Calculated properties

Within r²SCAN-L, MgPd3Cu2 (No. 164) is found to have a mean density of states in a window of roughly ±0.2 eV centred on E_F of 0.212 states/eV per atom.

Within r²SCAN+D3(BJ), CS2 (No. 136) (at 6 GPa) is found to have an average volume per atom of 19.0 Å^3/atom.

Sr2Li2STeF2 (No. 99) was studied in LDA, where its average volume per atom equals 18.4 Å^3/atom.

Within r2SCAN, Nb4GaC3 (P63/mmc) (+0.8% biaxial strain in the (0001) plane) is found to have an a-axis length of 3.178 Å, a cell parameter along the c axis of 23.77 Å, a crystal density of 7.623 g/cm3, an average distance from each atom to its closest neighbor of 2.284 Å, a minimum first-shell distance around Nb of 2.173 Å and a first-shell Nb bond distance (max.) of 2.268 Å.